At the a mean-field microkinetic model on r2SCAN+rVV10//rev-vdW-DF2 (worse than guessing on published processes) level, thermal ALD of Mo on Mo(110) using CpMo(CO)3H followed by NH3 and then H2 (doses: 10 Pa for 2 s then 100 Pa for 10 s then 100 Pa for 10 s, with 5 s purges) (remark: this model missed its lab check; the model has no sink for the precursor's carbon, so any that stays limits growth; no growth of Mo, with solid C favoured; that may be false, as this functional puts deposition too far uphill) shows a net Mo atom uptake per ALD cycle at 100 °C of 0.00 atoms/nm².